crystal	space group	theory	remark	volume [Å³ per atom]
YNbCN	No. 187	DFT (PBEsol)	-	12.4
AgZn5	Cmmm	PET-OMAD-S (machine-learned potential)	-	14.4
K₂AgAuS₂	No. 12	r2SCAN+D3(BJ)	-	25.7
IrAgS4	P2/m	PBE0	-	18.8
WRe₃P₆Sb₂	No. 8	DFT (PBEsol)	-	16.0
Co₈NiIr	No. 156	DFT (PBEsol)	-	10.9
MnFe₃Co₂Pt₄	No. 25	DFT (PBEsol)	doubtful	12.8
Pb₃SeO₆	No. 148	r2SCAN+rVV10	-	14.4